Task: estimate the r2SCAN meta-GGA result for orthorhombic NpNiRu [Imma].
Answer: energy of the FM state above the lowest magnetic order (collinear or noncollinear) 1 meV per magnetic atom

Task: estimate the r2SCAN meta-GGA result for triclinic Cu3Nb2O8 [P-1].
Answer: energy of the FM state above the lowest magnetic order (collinear or noncollinear) 12 meV per magnetic atom

Q: What does r2SCAN meta-GGA give for orthorhombic calcium ferrate(IV)?
A: The energy of the FM state above the lowest magnetic order (collinear or noncollinear) is 0.0 meV per magnetic atom.

Task: estimate the r2SCAN+U result for monoclinic Y2MnFeO6 [P21/c].
Answer: energy of the FM state above the lowest magnetic order (collinear or noncollinear) 80 meV per magnetic atom